CoPd(110) surface in #47, 6.4 Å film / r2SCAN / DOS near E_F (about ±0.2 eV): 0.783 states/eV per atom / spin polarization near E_F: -60.31 % / maximum local spin moment: 2.156 μB
Heusler TiFe2Sn in Fm-3m, (110) surface, 8.4 Å film / WC (remark: doubtful) / DOS near E_F (about ±0.2 eV): 1.100 states/eV per atom
YNi2Si2 in #139 / PBE / DOS near E_F (about ±0.2 eV): 0.612 states/eV per atom
RuIrZnSn in P4mm, (110) surface, 4.4 Å film / PBE / DOS near E_F (about ±0.2 eV): 1.073 states/eV per atom
Cu, (111) film, about 10 Å thick, with Au for the outermost Cu / PBE / DOS near E_F (about ±0.2 eV): 0.288 states/eV per atom
Si3CGe2 in #119 / PBEsol (remark: doubtful) / DOS near E_F (about ±0.2 eV): 0.089 states/eV per atom
NiAs-type chromium monotelluride in #194 / PBEsol / DOS near E_F (about ±0.2 eV): 0.682 states/eV per atom / Fermi-surface average of v_F: 3.693 10⁵ m/s / spin polarization near E_F: 38.67 % / maximum local spin moment: 3.376 μB [measured: ordered moment = 2.45 μB (NiAs type, for Cr)]
AlCu in P-6m2, (11-20) surface, 8.3 Å film / LDA / DOS near E_F (about ±0.2 eV): 0.359 states/eV per atom